Simulation summary

We ran HISS on vanadium (V, which isn't a vacancy) on Mg's site in MgO (Fm-3m) (net spin 0 μB at charge +3 and 1 μB at charge +2) and found that its offset ΔQ of the potential energy curve minima for charge states +3 and +2 is 1.12 amu^½ Å and its largest shift in atomic position between the relaxed +3 and +2 charge states is 0.10 angstrom.

We ran LAK on r2SCAN geometries on an O atom (bonded to 1 In, 1 Ga and 1 Zn; 1.65 Å from the defect) at two interstitial H from a split H2 (charge 0; as one H on metal and a hydroxyl; the metals nearest to either H are Zn at 1.7 Å, Zn at 1.7 Å, Zn at 2.3 Å, Ga at 2.4 Å and Ga at 2.6 Å) in reduced-density amorphous InGaZnO4 (ρ = 5.53 g cm⁻³) (remark: such values missed their lab check; a learned potential made the glass) and found that its ¹⁷O quadrupole coupling C_Q (eQV_zz/h) is 4.64 MHz.

We ran RPBE//r2SCAN+rVV10 on HF-loaded (6.1 per nm²) GaN(10-10) with one NH2 bound to each top Ga and one H bound to each top N (cell area 0.99 nm²) and found that its ΔE_vac vs. the unmodified surface (referenced to the potential deep in the slab) is 0.26 eV.

We ran hybrid DFT (HSE06) on the B–H complex (B_Si–H_i) in zircon-type hafnium silicate (charge +1, spin 1/2, about C1 symmetry, nucleus: Hf with 8 O at 2.05 to 2.33 Å, 2.33 Å from the atom with the most spin) (remark: the isotropic part lacks core polarization) and found that its ¹⁷⁷Hf principal hyperfine coupling constant (smallest in magnitude) is -9.12 MHz, its intermediate-magnitude principal value of the ¹⁷⁷Hf hyperfine tensor is -9.35 MHz and its ¹⁷⁷Hf HFC principal value Aii (greatest in magnitude) is -11.2 MHz.

When V_O defect in the interface region of a-La2O3 on a-SiO2 (4.9 Å into a-La2O3 from interface 1, 4 La neighbors, EF = E_VBM(a-La2O3), O2 molecule reference) is calculated with hybrid DFT (HSE06) (remark: one site in one model; includes a wider rearrangement of the stack; not converged with the cell's size; a lower structure may be missing; not checked against measurements), the formation energy for a defect charge of +2 is -2.06 eV.

We ran RPBE on the CsCl-type NiAl Σ3 (112)[1-10] symmetric tilt boundary with Ta replacing Ni (areal solute density 1.24 atoms/nm²) (remark: not checked against measurements) and found that its lowest segregation energy relative to the same kind of site in bulk NiAl (negative if bound) is -0.72 eV.

When a neutral In atom on Si's site in clean Si(001)-2×1 at an in-plane strain of −3.0% (surface supercell of 2.22 nm²) is calculated with HSE06-D3(BJ)//r2SCAN+rVV10 (remark: r2SCAN+rVV10 missed its lab check; includes a rearrangement of the surface; its electronic state is in doubt; may include the trapping of the dopant's carrier), the E_seg, 9th → 4th layer, under a dimer row (negative if favorable) is -0.42 eV.

We ran harmonic transition-state theory on optB88-vdW//rev-vdW-DF2 on the elementary step SiH3N(CH3)2* → SiH2N(CH3)2* + H* on the Si termination of Mo3Si(110) at 16.3 nm⁻² O precoverage (A = 1.35 nm²) (remark: the same calculation in rev-vdW-DF2 missed its lab check on clean surfaces' barriers; the surface itself rearranges; counts from the reactant's rearranged layer; the top may be too high, as its layer is in a higher form than the reactant's; the search may have missed a lower arrangement of the layer; may include a further rebuilding of the surface; any barrier to entering the layer is left out; may be too fast, as any rise to the separated fragments isn't counted) and found that its log₁₀ of the reaction probability per gas-surface collision at 300 °C, without blocking by the layer is 0.0.

When a single Pt adatom on Cu(111) under 3% of biaxial tension is calculated with r2SCAN+rVV10, the dTS(ad–Cu), shortest, lowest-barrier hop is 2.38 angstrom, the saddle-point height over the outermost atom of the clean surface, lowest-energy hopping path is 1.79 angstrom, the q_Bader at the saddle point of the easiest hop is -0.51 e and the size of the adatom's Hirshfeld spin moment at the activated state of the easiest hop is 0.00 Bohr magnetons.

When a C atom (in C2H6N; bonded to 3 H and N, and to Ta of the surface; one of 2 alike) of reacted SiMe2(NMe2)2 (split into C4H12NSi (on Ta) and C2H6N (on Ta)) on bare θ-TaN(0001), ending in Ta (adsorption density 1.12 nm⁻²) is calculated with PBEsol ΔSCF on r2SCAN+rVV10 geometries (remark: not checked against measurements; the surface is metastable, as it has a lower form; other products may be lower), the vacuum-referenced C 1s binding-energy shift (work function of the adsorbate-free surface added) vs. gas-phase SiMe2(NMe2)2 (C bonded to 3 H and N) is -0.10 eV.

We ran r2SCAN+rVV10 on the band of the Hf-O stretch of OH bonded to Hf (mixed with the bend of OH bonded to Hf; the 2nd highest in wavenumber of 3 such; one mode per cell) at the reacting site before the step Hf-O-H* + InMe3 → Hf-O-InMe2* + CH4 (earlier: HfCl4 binds at O-H and loses Cl as HCl, then H2O replaces the grafted group's Cl with OH, releasing HCl (three times)) on α-cristobalite SiO2(101) with 4.9 single silanols per nm² (1.6 nm² cell) (remark: such values missed their lab check in r2SCAN+rVV10; less sure, as it couples to atoms that were held) and found that its harmonic normal-mode frequency is 616 cm^-1.

We ran r2SCAN molecular dynamics on one impact of a neutral 75 eV Ar atom on Si(100)-(2×1):Br with one Br per dimer Si atom (impinging along the normal, aimed 0.1 Å from the highest Si, with the line 0.77 Å from an Br atom 2.1 Å over the top and 0.10 Å from an Si atom in the top level, surface at 0 K) (remark: the total energy wasn't well conserved; one trajectory, not a mean) and found that its final kinetic energy of the remaining atoms after 677 fs is 8.67 eV, its end-of-run PE gain (after 677 fs) is 24.17 eV and its energy extracted by the damping forces emulating the rest of the solid over the whole 677 fs run is 28.49 eV.

When an N atom (bonded to 2 Al at 1.83 to 2.02 Å and 2 Ga at 1.90 Å; 4.6 Å from the defect's centre; 1.3 Å into the Al0.25Ga0.75N from the interface at the N face (000-1) of Al0.25Ga0.75N) at an N vacancy (charge 0; spin moment 1 μB; 5.8 Å into the Al0.25Ga0.75N from the interface at the N face (000-1) of Al0.25Ga0.75N) in a stack of Si3N4 on polar-face Al0.25Ga0.75N is calculated with HSE06 ΔSCF (remark: atoms' shifts narrowly missed their lab check; one small model of the interface; the mean of any spin-split line), the XPS binding-energy shift of N 1s from the same atom's defect-free value is 0.89 eV.

We ran rev-vdW-DF2 on monolayer MoTe2 with an adsorbed Nb_2 cluster (prior to any reaction with the substrate) (remark: the same calculation in r2SCAN+rVV10 missed its lab check; rests on an intact structure that is metastable against reacting with the surface; the heaped form may be barely stable, or a saddle; the flat form isn't level) and found that its E(heaped or upright) − E(flat-lying) is 0.72 eV.

When the reaction Ru(acac)2(CO)2* → Ru(CH3C(O)CC(CH3)O)(acac)(CO)2* + H* on Al-terminated RuAl(100) precovered with 1.9 acac per nm² (1.61 nm² cell, acac: acetylacetonate) is calculated with optB88-vdW//rev-vdW-DF2 (remark: the same calculation in rev-vdW-DF2 missed its lab check on clean surfaces' barriers), the transition-state energy relative to that on the clean surface, both referenced to the gas phase is -0.28 eV.

When the loss of fluorine from Al(N(CH3)2)2F* to form Al(N(CH3)2)2* and F* on aluminum-terminated Ni2Al3(10-11) is calculated with harmonic transition-state theory on RPBE//rev-vdW-DF2, the log10(k1/s⁻¹), forward step, T = 200 °C is -0.1, the log10(k1/s⁻¹), forward step, T = 300 °C is 2.2, the log10(k1/s⁻¹), forward step, T = 400 °C is 3.7, the log10 of the reverse rate constant in s⁻¹ at 300 °C, per site at unit coverages is 5.9 and the log10 of the reactive uptake coefficient per gas-surface collision at T = 300 °C is -1.5.

We ran r2SCAN molecular dynamics on one impact of a neutral 25 eV F atom on freestanding graphene (incident along the normal, aimed at a point 0.1 Å from the highest C atom, on a line that passes 0.10 Å from C at the top and 1.36 Å from C at the top, slab at 0 K, depths below the host's highest atom, negative above it) (remark: one trajectory, not a mean) and found that its shortest projectile–atom distance in the 63.1 fs snapshot is 3.15 angstrom.

We ran DFT (PBEsol) on Hf0.5Zr0.5O2:(Mg,Ta) in the polar Pca2₁ phase, on 3.12% and 6.25% of cation sites respectively (stress-free, Zr15Hf14Ta2MgO64 SQS supercell, one configuration) (remark: not checked against measurements) and found that its cell length a is 5.235 angstrom, its lattice parameter b is 5.020 angstrom and its cell length c is 5.047 angstrom.

When the C–Ca complex (C_Al–Ca_Al) in α-aluminum oxide (R-3c, #167) (charge +1, spin 1/2, about C1 symmetry, nucleus: O with 2 Al at 1.80 to 1.83 Å and 1 Ca at 2.08 Å, with the most spin) is calculated with DD-PBE0 on HSE06 geometries (remark: a lower, rearranged state exists), the ¹⁷O isotropic hyperfine coupling constant is -84.1 MHz, the A_dip(¹⁷O) (A∥ = A_iso + 2A_dip) is -111 MHz, the quadrupolar coupling constant χ of oxygen-17 is -12.8 MHz and the N↑ − N↓ in the atom's Voronoi cell is 0.701 electrons.

We ran DFT (r2SCAN) on the N vacancy in c-boron nitride (N↑ − N↓ equivalent to 0 μB at q = +1 and 1 μB at q = 0) and found that its offset ΔQ of the potential energy curve minima for charge states +1 and 0 is 1.09 amu^½ Å and its largest shift in atomic position between the relaxed +1 and 0 charge states is 0.13 angstrom.

When the O atom (of those within 4 Å) whose 1s level changes most at an O vacancy (charge +2) in In-Ga-Zn oxide (amorphous, 1:1:4 metal atomic ratio) is calculated with r2SCAN with a full core hole (remark: such values missed their lab check; a learned potential made the glass; some sites include a lasting rearrangement of the glass), the variability (1 SD) of the shift in the intensity-weighted mean energy of the O K-edge absorption across 24 sites is 0.26 eV, the mean O K-edge XAS centroid shift for the 4 sites bonded to 1 Ga and 3 Zn, relative to the same atom in the defect-free structure is -0.26 eV, the shift of the O K-edge absorption centroid relative to the same atom without the defect, mean over the 5 sites bonded to 1 In, 1 Ga and 1 Zn is -0.01 eV and the O K-edge XAS centroid shift versus the same atom in the defect-free cell, averaged over 4 sites with 4 Zn neighbours is -0.03 eV.

We ran PBEsol on rescaled r2SCAN geometries on a freestanding 1.14-nm-thick (001)-oriented thin film of tetragonal tantalum phosphide (I41md, #109) (asymmetric slab of 8 atomic layers, ordered H adlayer (9 atoms/nm²) on the Ta-terminated top surface, 300 K, transport along the higher-conductivity in-plane <100> direction) (remark: not checked against measurements) and found that its ballistic conductance divided by width (Gb/W) is 6.98 G₀/nm, its conductance per unit cross-section in the ballistic limit is 0.477 ×10¹⁵ S/m², its conductance per unit cross section relative to bulk in the ballistic limit is 9.36 and its electrical conductivity normalized to the bulk value for the same constant relaxation time is 6.88.

When the reaction SiI3N(CH3)2* → N(CH3)2* + SiI3* on Si-terminated C49-TiSi2(021) (axes a < c < b) is calculated with rev-vdW-DF2 (remark: not checked against measurements; the surface itself rearranges; an adsorbate has partly split), the energy change of the surface reaction, each species adsorbed on its own is -1.35 eV.

When the N–Sc complex (N_O–Sc_Hf) in m-hafnia (charge +1, spin 1/2, on the O site with 3 Hf at a mean 2.08 Å, about C1 symmetry, nucleus: O with 2 Hf at 2.02 to 2.10 Å and 1 Sc at 2.10 Å, 2.63 Å from the atom with the most spin) is calculated with hybrid DFT (HSE06), the ¹⁷O isotropic hyperfine coupling constant is -4.96 MHz, the A_dip(¹⁷O) (A∥ = A_iso + 2A_dip) is -3.96 MHz, the quadrupolar coupling constant χ of oxygen-17 is 0.37 MHz, the asymmetry parameter η is 0.19, the N↑ − N↓ in the atom's Voronoi cell is 0.025 electrons and the atomic s spin population ρs (PAW sphere) is 0.001 electrons.

We ran DFT (PBEsol) on randomly distributed Ta_Ir substitutional defects in cubic iridium (Fm-3m, #225) (2.9 for every 100 atomic sites of the perfect crystal) and found that its minimum interatomic distance r_min for Ta-Ta pairs is 2.88 angstrom, its minimum Ta–Ir nearest-neighbor distance is 2.63 angstrom and its minimum interatomic distance r_min for Ir-Ir pairs is 2.65 angstrom.

When gaseous Al(OiPr)2 (name: diisopropoxoaluminium) is calculated with binary-encounter-Bethe (BEB) theory on G0W0 levels//ωB97X-D3(BJ) (remark: not checked against measurements), the σ_ion (total, electron impact, 70 eV) is 24.1 Å², the σ_ion (total, electron impact, 100 eV) is 23.5 Å², the σ_ion (total, electron impact, 200 eV) is 18.7 Å², the σ_ion (total, electron impact, 500 eV) is 11.0 Å² and the σ_ion (total, electron impact, 1000 eV) is 6.66 Å².

When an O atom (bonded to 4 Zn; 2.93 Å from the defect) at an O vacancy holding one H (charge +1; as H on metal; the missing O was bonded to 2 In and 2 Zn; nearest metals Zn at 1.9 Å, In at 2.3 Å, Zn at 2.6 Å, In at 2.7 Å and Zn at 3.1 Å) in amorphous indium zinc oxide with an atomic In:Zn ratio of 1:2 is calculated with LAK on r2SCAN geometries (remark: such values missed their lab check; a learned potential made the glass), the ¹⁷O quadrupole coupling C_Q (eQV_zz/h) is -3.52 MHz.

When one H substituting for O in amorphous In-W-Zn oxide (In:W:Zn = 3:1:2) is calculated with HISS (remark: a learned potential made the glass; not checked against measurements; leaves out levels buried in the valence band), the scatter (standard deviation) over sites of the occupied Kohn-Sham defect level, q = -1 is 0.39 eV.

When a surface Zn atom (bonded to 4 O; 1.3 Å below the adsorbate-free surface's top heavy atom; one of 2 alike) beside intact adsorbed AlCl3 on hydroxylated w-ZnO(0001) with a bridging OH coverage of 5.6 nm⁻² (adsorption density 0.92 nm⁻²) is calculated with PBEsol ΔSCF on r2SCAN+rVV10 geometries (remark: its lab check passed, but had no case like this; the slab has an unscreened polarization field; partly dissociated, with a bond stretched by over 18%; the slab's own field lowers the top's lines by roughly 0.2 eV against the substrate's; its calibration, in a metal, may not carry over; at best metastable, as a reacted form is lower; a bond of the surface opens), the Zn 2p3/2 core-level binding energy (CLBE, from the surface's pre-adsorption vacuum level, aligned to one measured peak) is 1024.62 eV.

We ran DD-PBE0 on HSE06 geometries on the B–B complex (B_Si–B_Si) in sinoite (disilicon dinitride oxide) (charge -1, spin 1/2, about C1 symmetry, nucleus: B with 1 O at 1.47 Å and 3 N at 1.55 to 1.69 Å, part of the defect, 1.69 Å from the atom with the most spin) and found that its isotropic ¹¹B hyperfine coupling constant is -17.1 MHz, its A_dip(¹¹B) (A∥ = A_iso + 2A_dip) is 2.06 MHz, its ¹¹B quadrupolar coupling constant CQ is 0.87 MHz and its N↑ − N↓ in the atom's Voronoi cell is -0.012 electrons.

We ran DFT (r2SCAN) on an In atom (bonded to 5 O; 3.58 Å from the defect) at interstitial H (charge -1; as a hydroxyl; nearest metals In at 2.6 Å, Zn at 2.8 Å, In at 2.8 Å, In at 2.9 Å and In at 3.0 Å) in In-Ga-Zn oxide (amorphous, 3:1:1 metal atomic ratio) (remark: such values missed their lab check, which had only other elements; a learned potential made the glass; it may ionize in a larger cell; metals trap two of the electrons, and in HSE06 such forms are almost never as stable as charge +1; includes a lasting rearrangement of the glass) and found that its indium-115 quadrupolar coupling C_Q is 226 MHz and its electric field gradient asymmetry parameter is 0.48.

When a Zn atom (bonded to 4 O; to 5 O without the defect; 2.09 Å from the defect) at an O vacancy (charge 0; the missing O was bonded to 3 In and 1 Zn; nearest metals In at 2.1 Å, Zn at 2.1 Å, In at 2.1 Å, In at 2.4 Å and In at 3.8 Å) in amorphous indium zinc oxide with an atomic In:Zn ratio of 5:1 is calculated with HSE06 on r2SCAN geometries (remark: such values missed their lab check; a learned potential made the glass; it may ionize in a larger cell), the electric quadrupole interaction constant C_Q(⁶⁷Zn) is 13.0 MHz.